First-principles data

At the r2SCAN level, tetragonal CaNi8Zn4(100) surface [I4/mmm] (remark: on the Zn side of (100), next to Ni and Zn) shows a barrier to splitting gaseous N2 in r2SCAN of 0.85 eV. According to r2SCAN, β-zirconium monosilicide(010) surface [Cmcm] (remark: on (010), next to Si and Zr) has a barrier to splitting gaseous N2 in r2SCAN of 0.05 eV and an energy of N2's fragments side by side in r2SCAN of -2.19 eV. According to r2SCAN, the (110) surface of YRu4Ge2 [P42/mnm] (remark: on the Ru side of (110), next to Ru) has a barrier to splitting gaseous N2 in r2SCAN of 0.86 eV, a barrier to splitting adsorbed N2 in r2SCAN of 1.80 eV, a transition-state energy for splitting N2 in r2SCAN of 0.86 eV and an energy of N2's fragments side by side in r2SCAN of -0.07 eV. At the r2SCAN level, orthorhombic WMoCo2B2(120) surface [Pmn21] (remark: on (120), next to Co, Mo and W) shows a barrier to splitting gaseous N2 in r2SCAN of 0.24 eV. At the r2SCAN level, triclinic Ti5AlGeSi8(001) surface [P-1] (remark: on (001), with the saddle 0.02 eV below the gas) shows a barrier to splitting gaseous N2 in r2SCAN of 0.00 eV. At the r2SCAN level, rhombohedral TiAl12(4-3-11) surface [R-3] (remark: on (4−3−11), next to Al and Ti) shows a barrier to splitting gaseous N2 in r2SCAN of 0.30 eV and an energy of N2's fragments side by side in r2SCAN of -2.95 eV. At the r2SCAN level, the (0001) surface of FeBe2 [P3m1] (remark: on the first side of (0001), next to Be) shows a barrier to splitting gaseous N2 in r2SCAN of 0.50 eV. According to r2SCAN, orthorhombic Y8RhSe7(010) surface [Cmmm] (remark: on the Y4RhSe3 side of (010), next to Rh and Y) has a barrier to splitting gaseous N2 in r2SCAN of 0.08 eV, a barrier to splitting adsorbed N2 in r2SCAN of 0.53 eV and an energy of N2's fragments side by side in r2SCAN of -1.32 eV. According to r2SCAN, orthorhombic Zr4Ge3Si(111) surface [Pmm2] (remark: on the Zr2GeSi side of (111), next to Si and Zr) has a barrier to splitting gaseous N2 in r2SCAN of 0.49 eV and an energy of N2's fragments side by side in r2SCAN of -1.53 eV. At the r2SCAN level, monoclinic CaThSi2(001) surface [C2/c] (remark: on (001)) shows a barrier to splitting gaseous N2 in r2SCAN of 0.00 eV. At the r2SCAN level, monoclinic ScTiCo2Si2(001) surface [P21/m] (remark: on (001)) shows a barrier to splitting gaseous N2 in r2SCAN of 0.00 eV. According to r2SCAN, monoclinic TaWB2(112) surface [C2/m] (remark: on (112), next to Ta) has a barrier to splitting gaseous N2 in r2SCAN of 0.50 eV.